{"compound": "O-site-doped ZnO (P63mc, [H]/([H]+[O]) = 6.25%, N_H = 2.6×10²¹ cm⁻³)", "system": "neutral dopants in a periodic supercell, lattice constants fixed at the undoped r2SCAN values, 3m site symmetry, without SOC", "method": "HSE06 on r2SCAN geometries", "remark": "not checked against measurements; another form is close in energy, and other methods may prefer it", "Fermi level above the conduction band edge (undoped host with as many electrons in jellium) [eV]": 1.854}
{"compound": "bismuth-doped SiGe (F-43m) with a dopant concentration of 7.3×10²⁰ atoms/cm³ (3.12% of the silicon replaced)", "system": "periodically doped ordered alloy, neutral impurities, r2SCAN cell parameters from before doping, excluding SOC", "method": "LAK on r2SCAN geometries", "remark": "not checked against measurements", "Fermi level above the conduction band edge (undoped host with as many electrons in rigid bands) [eV]": 0.226, "density of states at the Fermi level (undoped host with as many electrons in rigid bands) [per eV per cm³]": 5.1e+21}
{"compound": "ZnO (P63mc) with Br on 6.25% of the O sites (2.6×10²¹ cm⁻³)", "system": "periodic array of neutral dopants, at the undoped r2SCAN lattice, no spin-orbit coupling", "method": "LAK on r2SCAN geometries", "remark": "not checked against measurements", "Fermi level above the conduction band edge (undoped host with as many electrons in rigid bands) [eV]": 1.737, "density of states at the Fermi level (undoped host with as many electrons in rigid bands) [per eV per cm³]": 3.3e+21}
{"compound": "R3m phase of InGaZnO₄ with tantalum impurities occupying 6.25% of the gallium lattice sites (7.7×10²⁰ per cm³)", "system": "gallium and zinc occupying different crystal layers, neutral dopant superlattice, r2SCAN cell parameters of the undoped host, SOC excluded", "method": "LAK on r2SCAN geometries", "remark": "not checked against measurements", "Fermi level above the conduction band edge [eV]": 1.351}
{"compound": "Bi-doped 3C-SiC (F-43m) with 6.25% of the C sites substituted (3.0×10²¹ cm⁻³)", "system": "neutral dopants in a periodic supercell, undoped r2SCAN lattice parameters, without SOC", "method": "TASK on r2SCAN geometries", "remark": "not checked against measurements", "Fermi level above the conduction band edge (undoped host with as many electrons in rigid bands) [eV]": 1.031, "density of states at the Fermi level (undoped host with as many electrons in rigid bands) [per eV per cm³]": 5.2e+21}
{"compound": "tin-doped GaAs (F-43m) with a dopant concentration of 6.9×10²⁰ atoms/cm³ (3.12% of the gallium replaced)", "system": "neutral dopants in a periodic supercell, undoped r2SCAN lattice parameters, without SOC", "method": "HSE06 on r2SCAN geometries", "remark": "not checked against measurements; the sampled k-points may miss some valleys", "Fermi level above the conduction band edge (undoped host with as many electrons in jellium) [eV]": 0.732}
{"compound": "ZnO (P63mc) with Nb on 2.08% of the Zn sites (8.8×10²⁰ cm⁻³)", "system": "periodic array of neutral dopants, at the undoped r2SCAN lattice, site symmetry m, no spin-orbit coupling", "method": "TASK on r2SCAN geometries", "remark": "not checked against measurements; another form is close in energy, and other methods may prefer it; dopant states pin the Fermi level, so the carrier count is an estimate", "Fermi level above the conduction band edge (undoped host with as many electrons in rigid bands) [eV]": 1.267, "density of states at the Fermi level (undoped host with as many electrons in rigid bands) [per eV per cm³]": 2.2e+21}
{"compound": "In2O3 (Ia-3) with Si on 6.25% of the In sites (1.9×10²¹ cm⁻³)", "system": "periodic array of neutral dopants, site beside 6 O, at the undoped r2SCAN lattice, site symmetry -3, no spin-orbit coupling", "method": "TASK on r2SCAN geometries", "remark": "not checked against measurements; another form is close in energy, and other methods may prefer it", "Fermi level above the conduction band edge (undoped host with as many electrons in rigid bands) [eV]": 1.593, "density of states at the Fermi level (undoped host with as many electrons in rigid bands) [per eV per cm³]": 2.4e+21}
{"compound": "SnO₂ (P42/mnm) with a substitutional fluorine concentration of 1.1×10²¹ cm⁻³ (2.08% of the oxygen positions)", "system": "neutral dopants in a periodic supercell, undoped r2SCAN lattice parameters, without SOC", "method": "r²SCAN", "remark": "not checked against measurements", "Fermi level above the conduction band edge [eV]": 1.274}
{"compound": "Si-substituted InGaZnO₄ (R3m, 11.1% of the Ga sublattice, 1.4×10²¹ cm⁻³)", "system": "gallium and zinc occupying different crystal layers, neutral dopant superlattice, r2SCAN cell parameters of the undoped host, SOC excluded", "method": "HSE06 on r2SCAN geometries", "remark": "not checked against measurements", "Fermi level above the conduction band edge (undoped host with as many electrons in jellium) [eV]": 1.374}
{"compound": "bulk InP (F-43m) in which Te substitutes for 6.25% of the P (N_Te = 1.2×10²¹ cm⁻³)", "system": "periodically repeated neutral impurity, at the pure host's r2SCAN+rVV10 lattice constants, SOC not included", "method": "TASK on r2SCAN geometries", "remark": "not checked against measurements; the sampled k-points may miss some valleys", "Fermi level above the conduction band edge (undoped host with as many electrons in jellium) [eV]": 0.865}
{"compound": "InGaZnO4 (R3m) with Ti on 11.1% of the In sites (1.4×10²¹ cm⁻³)", "system": "crystal with Ga and Zn in separate layers, periodic array of neutral dopants, at the undoped r2SCAN lattice, no spin-orbit coupling", "method": "TASK on r2SCAN geometries", "remark": "not checked against measurements; dopant states pin the Fermi level, so the carrier count is an estimate", "Fermi level above the conduction band edge (undoped host with as many electrons in rigid bands) [eV]": 0.564, "density of states at the Fermi level (undoped host with as many electrons in rigid bands) [per eV per cm³]": 9.9e+20}
{"compound": "hafnium-doped P6₃mc ZnO with 2.08% substitution on the zinc sublattice (8.8×10²⁰ dopant atoms/cm³)", "system": "neutral dopants in a periodic supercell, undoped r2SCAN lattice parameters, without SOC", "method": "LAK on r2SCAN geometries", "remark": "not checked against measurements", "Fermi level above the conduction band edge [eV]": 1.415}
{"compound": "R3m phase of InGaZnO₄ with germanium impurities occupying 6.25% of the gallium lattice sites (7.7×10²⁰ per cm³)", "system": "gallium and zinc occupying different crystal layers, neutral dopant superlattice, r2SCAN cell parameters of the undoped host, SOC excluded", "method": "LAK on r2SCAN geometries", "remark": "not checked against measurements", "Fermi level above the conduction band edge [eV]": 0.974}
{"compound": "3C-SiC (F-43m) with As on 3.7% of the Si sites (1.8×10²¹ cm⁻³)", "system": "periodic array of neutral dopants, at the undoped r2SCAN lattice, no spin-orbit coupling", "method": "TASK on r2SCAN geometries", "remark": "not checked against measurements", "Fermi level above the conduction band edge (undoped host with as many electrons in rigid bands) [eV]": 0.761, "density of states at the Fermi level (undoped host with as many electrons in rigid bands) [per eV per cm³]": 4e+21}
{"compound": "β-Ga₂O₃ (C2/m) with 8.33% Hf occupancy of the Ga sublattice (N_Hf = 3.2×10²¹ cm⁻³)", "system": "periodic neutral impurity centers, 6 O in the first coordination shell, pristine r2SCAN lattice vectors, non-SOC calculation", "method": "HSE06 on r2SCAN geometries", "remark": "not checked against measurements", "Fermi level above the conduction band edge (undoped host with as many electrons in jellium) [eV]": 2.039}
{"compound": "InGaZnO4 (R3m) with Al on 25% of the Zn sites (3.1×10²¹ cm⁻³)", "system": "crystal with Ga and Zn in separate layers, periodic array of neutral dopants, at the undoped r2SCAN lattice, no spin-orbit coupling", "method": "LAK on r2SCAN geometries", "remark": "not checked against measurements", "Fermi level above the conduction band edge (undoped host with as many electrons in jellium) [eV]": 1.961}
{"compound": "InAs (F-43m) with Si on 3.12% of the In sites (5.6×10²⁰ cm⁻³)", "system": "periodic array of neutral dopants, at the undoped r2SCAN+rVV10 lattice, no spin-orbit coupling", "method": "HSE06 on r2SCAN geometries", "remark": "not checked against measurements", "Fermi level above the conduction band edge (undoped host with as many electrons in rigid bands) [eV]": 1.359, "density of states at the Fermi level (undoped host with as many electrons in rigid bands) [per eV per cm³]": 3e+21}
{"compound": "InAs (F-43m) with Si on 1.56% of the In sites (2.8×10²⁰ cm⁻³)", "system": "periodic array of neutral dopants, at the undoped r2SCAN+rVV10 lattice, no spin-orbit coupling", "method": "r²SCAN", "remark": "not checked against measurements; the Fermi level is uncertain; the sampled k-points may miss some valleys", "Fermi level above the conduction band edge [eV]": 1.201}
{"compound": "R3m phase of InGaZnO₄ with niobium impurities occupying 6.25% of the gallium lattice sites (7.7×10²⁰ per cm³)", "system": "crystalline, Ga and Zn in distinct layers, ordered neutral dopants, lattice constants fixed at pristine r2SCAN values, dopant site symmetry m, SOC neglected", "method": "LAK on r2SCAN geometries", "remark": "not checked against measurements; another form is close in energy, and other methods may prefer it", "Fermi level above the conduction band edge (undoped host with as many electrons in rigid bands) [eV]": 0.971, "density of states at the Fermi level (undoped host with as many electrons in rigid bands) [per eV per cm³]": 1.5e+21}
{"compound": "bulk InAs (F-43m) in which S substitutes for 6.25% of the As (N_S = 1.1×10²¹ cm⁻³)", "system": "periodically repeated neutral impurity, at the pure host's r2SCAN+rVV10 lattice constants, SOC not included", "method": "LAK on r2SCAN geometries", "remark": "not checked against measurements", "Fermi level above the conduction band edge (undoped host with as many electrons in rigid bands) [eV]": 1.318, "density of states at the Fermi level (undoped host with as many electrons in rigid bands) [per eV per cm³]": 5.4e+21}
{"compound": "3C-SiC (F-43m) with Sb on 6.25% of the Si sites (3.0×10²¹ cm⁻³)", "system": "periodic array of neutral dopants, at the undoped r2SCAN lattice, no spin-orbit coupling", "method": "HSE06 on r2SCAN geometries", "remark": "not checked against measurements", "Fermi level above the conduction band edge (undoped host with as many electrons in rigid bands) [eV]": 0.983, "density of states at the Fermi level (undoped host with as many electrons in rigid bands) [per eV per cm³]": 5.4e+21}
{"compound": "Ia-3 phase of In₂O₃ in which hafnium substitutes for 6.25% of the indium atoms (1.9×10²¹ dopants per cm³)", "system": "neutral dopant in a periodic supercell, site coordinated by 6 O, undoped r2SCAN lattice parameters, site symmetry 2, without SOC", "method": "HSE06 on r2SCAN geometries", "remark": "not checked against measurements; another form is close in energy, and other methods may prefer it", "Fermi level above the conduction band edge (undoped host with as many electrons in rigid bands) [eV]": 1.708, "density of states at the Fermi level (undoped host with as many electrons in rigid bands) [per eV per cm³]": 2.3e+21}
{"compound": "β-Ga₂O₃ (C2/m) with 8.33% Sn occupancy of the Ga sublattice (N_Sn = 3.2×10²¹ cm⁻³)", "system": "charge-neutral periodic doping, site bonded to 6 oxygen atoms, cell fixed to the undoped r2SCAN lattice, dopant site symmetry m, no spin-orbit interaction", "method": "HSE06 on r2SCAN geometries", "remark": "not checked against measurements", "Fermi level above the conduction band edge (undoped host with as many electrons in rigid bands) [eV]": 1.933, "density of states at the Fermi level (undoped host with as many electrons in rigid bands) [per eV per cm³]": 3.4e+21}